Calculated properties

[r²SCAN] Co6GaAl5 in Cmmm, neutral Ga_Al (site 3 of 3), simulation box of 36 atoms: average outward breathing displacement of the defect's nearest neighbours = 0.001 Å, largest host-atom relaxation distance = 0.011 Å
[TASK] Ca4MgCdP2As2 in Cm: effective mass of electrons = 0.43 mₑ
[HSE06] BaSn2Ge2 in I4/mmm, Sr substituting for Ba, 1 in 5: ΔE_sub = 0.5 eV
[r2SCAN+SOC] MgAg3ZnGa in P21/m, (100) surface, 7.4 Å film: electron work function = 4.2 eV
[AM05] Ir4NbSn7 in Fd-3m, pair in the far arrangement (remark: doubtful): D(E) averaged from about 0.4 eV below to about 0.4 eV above EF = 0.445 states/eV per atom
[r²SCAN] Sc8As3PSb4 in I4/mmm: heat of formation = -1.3 eV/atom
[PET-OMAD-S (machine-learned potential)] In4GaAsSb4 in R3m: elastic constant C44 = 19.22 GPa, νH = 0.292, Vickers hardness HV from an empirical formula = 3.244 GPa, longitudinal acoustic velocity (polycrystalline average) = 3.601 km/s, transverse acoustic velocity vT in polycrystalline form = 1.951 km/s, Debye temperature derived from elastic moduli = 204.0 K
[r²SCAN] K2CoSnO4 in I-4, neutral V_Sn, simulation box of 32 atoms: theoretical largest Eg near the Fermi energy = 1.035 eV, theoretical energy separation between the highest filled and lowest empty states = 1.035 eV
[HSE06] Mg2BeCdS4 in R3m, neutral Mg_Be (site 1 of 2), simulation box of 64 atoms: theoretical largest Eg near the Fermi energy = 3.197 eV, theoretical energy separation between the highest filled and lowest empty states = 3.197 eV
[GGA-PBEsol] Mg2Cd3Se2Te3 in I-4m2: volume = 31 A^3/atom
[SevenNet-l3i5 (machine-learned potential)] BaSrPtGe in R3m: elastic constant C11 = 49.22 GPa, elastic constant C12 = 24.29 GPa, elastic constant C13 = 0.02 GPa, elastic constant C33 = -0.06 GPa, elastic constant C44 = -0.06 GPa
[GGA-PBEsol] ZrCuGe in Pnma, (001) surface, 3.7 Å film: surface energy = 2.0 J/m2
[r2SCAN+SOC] Ta3W3Mo2 in Amm2, vanadium replacing tantalum (next to 2 Mo, 2 Ta and 4 W), substituted fraction x = 1/12 (remark: doubtful: it includes the strain energy of another functional's geometry): ΔE_sub = 0.1 eV
[MACE-MPA-0 (machine-learned potential)] TaNbCo4Al2 in P4/mmm: volume = 13 A^3/atom
[GGA-PBEsol] CaMgIn in I4/mmm: D(E) averaged from about 0.4 eV below to about 0.4 eV above EF = 0.680 states/eV per atom
[r²SCAN] NaLa2TlSeS3 in Pm: heat of formation = -1.9 eV/atom